Formula & Symmetry & Case & Functional & Remark & Result \\
\hline
ilmenite-type ZnTiO3 & R-3 & +1% uniaxial strain along [0001] & rigid-ion Morse (force field) & - & strain energy per atom 0.803 meV per atom; uniaxial stress σ (positive in tension) 2.440 GPa \\
Hg4SSeTe2 & I-4, tetragonal & +2.4% biaxial strain in the (100) plane & GGA-PBEsol & - & strain energy per atom 3.807 meV per atom; ⟨σ_∥⟩ (tension positive) 0.872 GPa \\
silicon(IV) oxide & P6_222, hexagonal & -0.8% uniaxial strain along [0001] & non-SCC DFTB (tight binding) & - & strain energy per atom 0.249 meV per atom; uniaxial stress σ (positive in tension) -0.760 GPa \\
SnHg3S4 & P-43m, cubic & -1% biaxial strain in the (001) plane & GGA-PBEsol & - & strain energy per atom 0.555 meV per atom; ⟨σ_∥⟩ (tension positive) -0.329 GPa \\
Hf2FeIr3 & Cmmm, orthorhombic & +1.5% uniaxial strain along [001] & SevenNet-l3i5 (machine-learned potential) & - & strain energy per atom 1.668 meV per atom; uniaxial stress σ (positive in tension) 2.261 GPa \\
RhSnTe & P21/c & +1.5% biaxial strain in the (010) plane & GGA-PBEsol & - & strain energy per atom 5.856 meV per atom; ⟨σ_∥⟩ (tension positive) 2.863 GPa \\
In5AlAs4Sb2 & Pmm2 & +3.6% shear strain between [010] and [100] & GGA-PBEsol & - & strain energy per atom 1.928 meV per atom; shear stress τ 0.597 GPa \\
beta-acetonitrile (methyl cyanide) & - & +1.5% uniaxial strain along [010] & rVV10 & - & strain energy per atom 0.120 meV per atom; uniaxial stress σ (positive in tension) 0.265 GPa \\
NiAs-type aluminium arsenide & - & -2% biaxial strain in the (0001) plane & r2SCAN+D3(BJ) & doubtful & strain energy per atom 7.299 meV per atom \\
Lu3CuO6 & P-1, triclinic & -1.5% uniaxial strain along [010] & MACE-MPA-0 (machine-learned potential) & - & strain energy per atom 2.339 meV per atom; uniaxial stress σ (positive in tension) -4.037 GPa \\
Sr2PtCu & P63/mmc & -3% biaxial strain in the (0001) plane & CHGNet 0.3.0 (machine-learned potential) & - & strain energy per atom 13.40 meV per atom; ⟨σ_∥⟩ (tension positive) -2.210 GPa \\
Ta4Pt5Pd & P4/mmm & +3% uniaxial strain along [100] & HSE & doubtful & strain energy per atom 15.94 meV per atom \\
Ti2ZnN & P63/mmc & +3.38% shear strain between [0001] and [11-20] & SevenNet-0 (machine-learned potential) & - & strain energy per atom 2.481 meV per atom; shear stress τ 1.797 GPa \\
In2BiS4 & Imma, orthorhombic & +3% uniaxial strain along [010] & PET-MAD-S 1.6 (machine-learned potential) & doubtful: it relaxed to a cell whose proportions differ from the given one's by over 8% & strain energy per atom 2.241 meV per atom; uniaxial stress σ (positive in tension) 1.101 GPa \\
Sr2SiGeH12 & R-3m, rhombohedral & +2.4% biaxial strain in the (0001) plane, other dimensions held & MACE-MPA-0+D3(BJ) (machine-learned potential) & - & strain energy per atom 2.987 meV per atom; ⟨σ_∥⟩ (tension positive) 1.900 GPa \\
4H-zinc(II) sulfide & - & -0.5% biaxial strain in the (11-20) plane & PET-MAD-S 1.6 (machine-learned potential) & - & strain energy per atom 0.378 meV per atom; ⟨σ_∥⟩ (tension positive) -0.647 GPa \\
stannic sulfide & R-3m, rhombohedral & -2.4% uniaxial strain along [1-100] & DFT-LDA & - & strain energy per atom 4.827 meV per atom; uniaxial stress σ (positive in tension) -2.881 GPa \\
MgV2O2F8 & C2/m, monoclinic & +2% biaxial strain in the (001) plane & r2SCAN+D3(BJ) & - & strain energy per atom 2.119 meV per atom; ⟨σ_∥⟩ (tension positive) 1.588 GPa \\
chalcopyrite cadmium germanium diphosphide & - & +1.5% biaxial strain in the (001) plane & r²SCAN & - & strain energy per atom 2.919 meV per atom; ⟨σ_∥⟩ (tension positive) 1.405 GPa \\
CH7N7O4 & Pc, monoclinic & -3% biaxial strain in the (001) plane, other dimensions held & rVV10 & - & strain energy per atom 2.485 meV per atom; ⟨σ_∥⟩ (tension positive) -1.612 GPa \\
Sr3BiO6 & R-3, rhombohedral & +0.5% uniaxial strain along [0001] & GGA-PBEsol & - & strain energy per atom 0.060 meV per atom; uniaxial stress σ (positive in tension) 0.440 GPa \\
MgAl10O16 & R3m & +0.8% uniaxial strain along [1-100] & rigid-ion Morse (force field) & - & strain energy per atom 0.497 meV per atom; uniaxial stress σ (positive in tension) 2.217 GPa \\
SiGe7 & P-4m2, tetragonal & +1.5% uniaxial strain along [001] & r²SCAN & - & strain energy per atom 1.569 meV per atom; uniaxial stress σ (positive in tension) 1.728 GPa \\
Ti4CrN4 & I4/m, tetragonal & +2.4% biaxial strain in the (001) plane & HISS & doubtful & strain energy per atom 15.67 meV per atom; ⟨σ_∥⟩ (tension positive) 9.818 GPa \\